Calculated properties

Task: estimate the isotropic Eliashberg theory in PBEsol result for D022 Ga<sub>3</sub>Hf.
Answer: superconducting temperature by isotropic Eliashberg theory 0.0 K

Q: What does r2SCAN give for FeSZr (F-43m, No. 216)?
A: The density is 6.64 g/cm³, the energy above competing phases is 729 meV/atom and the cohesive energy is 4.95 eV/atom.